Task: estimate the r²SCAN+rVV10 result for KBeGaBr4 (P21/m, monoclinic).
Answer: average Bader volume of K 21.0 Å3, average Bader volume of Be 2.1 Å3, average Bader volume of Ga 26.3 Å3 and average Bader volume of Br 37.8 Å3

Q: What does r2SCAN give for Ti5Ru4Ga (P4/mmm, tetragonal)?
A: The average Bader volume of Ti is 9.6 Å3, the average Bader volume of Ru is 19.9 Å3 and the average Bader volume of Ga is 18.8 Å3.

Q: What does r2SCAN give for Tl2CaO4 (Cmcm, orthorhombic)?
A: The average Bader volume of Tl is 15.6 Å3, the average Bader volume of Ca is 11.8 Å3 and the average Bader volume of O is 13.5 Å3.

Q: What does r2SCAN give for Sc3Co2 (C2/m)?
A: The average Bader volume of Sc is 13.4 Å3 and the average Bader volume of Co is 25.1 Å3.

Q: What does r2SCAN give for VMnCoGa (P-43m, cubic)?
A: The average Bader volume of V is 10.3 Å3, the average Bader volume of Mn is 12.7 Å3, the average Bader volume of Co is 12.9 Å3 and the average Bader volume of Ga is 13.2 Å3.

Q: What does r²SCAN+rVV10 give for C3H11N6O3PS2 (P-1, triclinic)?
A: The average Bader volume of C is 3.9 Å3, the average Bader volume of H is 2.8 Å3, the average Bader volume of P is 6.9 Å3, the average Bader volume of O is 16.6 Å3, the average Bader volume of N is 15.4 Å3 and the average Bader volume of S is 35.2 Å3.

Task: estimate the r²SCAN+rVV10 result for C6H4N2Se (P21/c, monoclinic).
Answer: average Bader volume of C 10.6 Å3, average Bader volume of H 6.2 Å3, average Bader volume of N 18.5 Å3 and average Bader volume of Se 26.7 Å3

Task: estimate the r2SCAN result for La3Au4Ga4 (Immm, orthorhombic).
Answer: average Bader volume of La 22.8 Å3, average Bader volume of Au 27.3 Å3 and average Bader volume of Ga 18.4 Å3

Task: estimate the r²SCAN+rVV10 result for GaAl2Te3 (C2/m, monoclinic).
Answer: average Bader volume of Ga 19.8 Å3, average Bader volume of Al 10.8 Å3 and average Bader volume of Te 46.8 Å3

Q: What does r²SCAN+rVV10 give for Tl4Ac3ScS8 (R-3m, rhombohedral)?
A: The average Bader volume of Tl is 31.7 Å3, the average Bader volume of Sc is 11.2 Å3, the average Bader volume of Ac is 24.5 Å3 and the average Bader volume of S is 31.3 Å3.

Q: What does r²SCAN+U give for CaNi(SO4)2 (C2/m)?
A: The average Bader volume of Ca is 12.4 Å3, the average Bader volume of Ni is 8.8 Å3, the average Bader volume of S is 3.5 Å3 and the average Bader volume of O is 14.6 Å3.

Q: What does r²SCAN+rVV10 give for Ba6Pt2PI3 (C2/m, monoclinic)?
A: The average Bader volume of Ba is 29.7 Å3, the average Bader volume of Pt is 42.8 Å3, the average Bader volume of P is 42.1 Å3 and the average Bader volume of I is 52.7 Å3.

Q: What does r2SCAN give for Sr2Au4In3Al (P-4m2)?
A: The average Bader volume of Sr is 20.3 Å3, the average Bader volume of Au is 30.5 Å3, the average Bader volume of In is 22.0 Å3 and the average Bader volume of Al is 13.2 Å3.

Task: estimate the r²SCAN+rVV10 result for Ca5Si2Bi2 (Cmce).
Answer: average Bader volume of Ca 15.6 Å3, average Bader volume of Si 39.0 Å3 and average Bader volume of Bi 51.8 Å3

Task: estimate the r²SCAN+U result for TlCu4F7 (Immm, orthorhombic).
Answer: average Bader volume of Tl 27.9 Å3, average Bader volume of Cu 10.2 Å3 and average Bader volume of F 12.9 Å3

Q: What does r²SCAN+rVV10 give for C17H18BrO2P (P-1)?
A: The average Bader volume of C is 11.0 Å3, the average Bader volume of H is 6.2 Å3, the average Bader volume of P is 5.0 Å3, the average Bader volume of O is 16.9 Å3 and the average Bader volume of Br is 34.9 Å3.

Task: estimate the r2SCAN result for Ti6GaP2 (P-62m, hexagonal).
Answer: average Bader volume of Ti 11.9 Å3, average Bader volume of Ga 21.5 Å3 and average Bader volume of P 22.4 Å3

Q: What does r2SCAN give for Ba2RhIrZn6 (R-3m, rhombohedral)?
A: The average Bader volume of Ba is 27.8 Å3, the average Bader volume of Rh is 24.3 Å3, the average Bader volume of Ir is 26.6 Å3 and the average Bader volume of Zn is 19.3 Å3.

Task: estimate the r2SCAN result for PaPuP2 (R-3m, rhombohedral).
Answer: average Bader volume of Pa 20.8 Å3, average Bader volume of Pu 20.7 Å3 and average Bader volume of P 24.6 Å3

Q: What does r2SCAN give for KY(BH4)4 (Cmcm, orthorhombic)?
A: The average Bader volume of K is 22.1 Å3, the average Bader volume of Y is 13.7 Å3, the average Bader volume of B is 3.9 Å3 and the average Bader volume of H is 11.4 Å3.

Q: What does r²SCAN+U give for Bi2Co2O7 (Fd-3m, cubic)?
A: The average Bader volume of Bi is 15.1 Å3, the average Bader volume of Co is 7.4 Å3 and the average Bader volume of O is 11.2 Å3.

Task: estimate the r2SCAN result for Zr3Pd3Sb4 (I-43d).
Answer: average Bader volume of Zr 15.4 Å3, average Bader volume of Pd 20.4 Å3 and average Bader volume of Sb 25.4 Å3

Q: What does r2SCAN give for Sc3PbC (Pm-3m, cubic)?
A: The average Bader volume of Sc is 11.8 Å3, the average Bader volume of Pb is 40.5 Å3 and the average Bader volume of C is 18.1 Å3.

Task: estimate the r²SCAN+rVV10 result for Ba6PSe2I3 (C2/m, monoclinic).
Answer: average Bader volume of Ba 30.1 Å3, average Bader volume of P 43.5 Å3, average Bader volume of Se 42.9 Å3 and average Bader volume of I 52.0 Å3

Task: estimate the r²SCAN+rVV10 result for MnPtS4 (C2/m).
Answer: average Bader volume of Mn 9.1 Å3, average Bader volume of Pt 15.5 Å3 and average Bader volume of S 22.1 Å3

Task: estimate the r2SCAN result for Sr2Pt3ZnSi4 (P-4m2, tetragonal).
Answer: average Bader volume of Sr 16.9 Å3, average Bader volume of Pt 25.3 Å3, average Bader volume of Zn 14.9 Å3 and average Bader volume of Si 14.8 Å3

Q: What does r²SCAN+rVV10 give for C8H14ClN3O4 (P-1, triclinic)?
A: The average Bader volume of C is 7.1 Å3, the average Bader volume of H is 5.3 Å3, the average Bader volume of O is 16.6 Å3, the average Bader volume of N is 10.4 Å3 and the average Bader volume of Cl is 36.2 Å3.

Q: What does r2SCAN give for Ti6NiTe2 (P-62m, hexagonal)?
A: The average Bader volume of Ti is 12.8 Å3, the average Bader volume of Ni is 21.3 Å3 and the average Bader volume of Te is 29.0 Å3.

Q: What does r²SCAN+rVV10 give for BaPdZnSb2 (P4/nmm, tetragonal)?
A: The average Bader volume of Ba is 26.5 Å3, the average Bader volume of Pd is 22.1 Å3, the average Bader volume of Zn is 18.0 Å3 and the average Bader volume of Sb is 28.8 Å3.

Task: estimate the r2SCAN result for Sc5Au2Sb (I4/mcm, tetragonal).
Answer: average Bader volume of Sc 13.3 Å3, average Bader volume of Au 32.7 Å3 and average Bader volume of Sb 40.3 Å3

Task: estimate the r2SCAN result for Mg3Zn2Ga (P4/mmm).
Answer: average Bader volume of Mg 6.5 Å3, average Bader volume of Zn 28.5 Å3 and average Bader volume of Ga 30.4 Å3

Task: estimate the r2SCAN result for GdB12 (Fm-3m, cubic).
Answer: average Bader volume of Gd 13.8 Å3 and average Bader volume of B 7.7 Å3